BiInO₃ (R3̄) by HSE06 -> computed min. direct gap 2.64 eV
CaCoAlO₄ (Pnma) by r²SCAN -> E_f -2.59 eV atom⁻¹